Computed values

ScPd5Sn (space group P4/mmm) was studied in DFT-r2SCAN, where its Sn 5p orbital occupancy per atom equals 2.6 and its E_F-referenced center of mass of the occupied Sn 5p partial DOS equals -3.31 eV.
Within DFT-r2SCAN, EuFe2Si2 (space group No. 139) is found to have a Eu 5d contribution to N(E_F) in states per eV per Eu atom of 0.36, a Eu 4f contribution to N(E_F) in states per eV per Eu atom of 1.23, a Fe 3d contribution to N(E_F) in states per eV per Fe atom of 0.66 and a Si 3p contribution to N(E_F) in states per eV per Si atom of 0.15.
Within r2SCAN+rVV10, Ni2SnTe2 (space group P63/mmc) is found to have a closest Ni–Te contact distance of 2.54 Å and a closest Ni–Sn contact distance of 2.60 Å.
Within r2SCAN shifted to the HSE06 gap, nickel(II) iodate (space group No. 4) is found to have a refractive index for 589 nm light polarised parallel to the b-axis of 1.92, an index of refraction at 589 nm along a principal axis tilted 13° from a of 2.12 and a refractive index n for 589 nm light polarised at 14° to the c axis of 2.13.
Within r2SCAN+U, AgCdFeF6 (space group No. 102) is found to have an Ag 4d orbital occupancy per atom of 9.9, a centroid of the occupied Ag 4d PDOS (E_VBM = 0) of -0.78 eV, a Cd 4d orbital occupancy per atom of 10, a centroid of the occupied Cd 4d PDOS (E_VBM = 0) of -7.03 eV, a Fe 3d orbital occupancy per atom of 5.5 and a centroid of the occupied Fe 3d PDOS (E_VBM = 0) of -6.94 eV.
Co6OF11 (space group No. 38) was studied in r2SCAN+U, where its stiffness coefficient c44 equals 5.6 GPa, its stiffness coefficient c55 equals 45.6 GPa and its stiffness coefficient c66 equals 39.8 GPa.
Within r2SCAN+rVV10, Ba2Au3InSb4 (space group No. 115) is found to have a mean Bader charge on barium atoms of 1.35 e, a mean Bader charge on gold atoms of -0.76 e, a mean Bader charge on indium atoms of 0.24 e and a mean Bader charge on antimony atoms of -0.17 e.
Within DFT-r2SCAN, MoNi8Ir2 (space group No. 2) is found to have a cell volume per atom of 11.7 Å^3/atom.
CsYMgSe3 (space group No. 63) was studied in r2SCAN+rVV10, where its main component V_zz of the EFG tensor at Cs equals 5.43 ×10²¹ V/m², its EFG asymmetry (Cs) equals 0.02, its magnitude of e²qQ/h at the Cs site equals 0.451 MHz, its highest zero-field quadrupole resonance frequency of the Cs nuclei equals 0.097 MHz, its main component V_zz of the EFG tensor at Y equals 3.99 ×10²¹ V/m² and its EFG asymmetry (Y) equals 0.44.
Rb2EuBr5 (space group No. 62) was studied in r2SCAN+rVV10, where its Bader volume averaged over Rb sites equals 27.1 Å3, its Bader volume averaged over Eu sites equals 18.5 Å3 and its Bader volume averaged over Br sites equals 38.6 Å3.
MgRh3B (space group Imm2) was studied in DFT-r2SCAN, where its C_abs/V of a small sphere in water (400–700 nm) equals 15 μm²/μm³ and its C_abs/V of a small sphere in water (700–1350 nm) equals 4.1 μm²/μm³.
Y2MoTe3O12 (space group No. 62) was studied in r2SCAN+rVV10 shifted to the HSE06 gap, where its E_onset (direct absorption, α = 1/μm) equals 4.37 eV, its calculated optical absorption onset relative to E_g equals 0.28 eV, its E_onset (direct absorption, α = 10/μm) equals 4.64 eV, its direct absorption coefficient at 589 nm equals 0.00 per μm and its ideal PCE at 0.5 μm absorber thickness (direct transitions only) equals 0.0 %.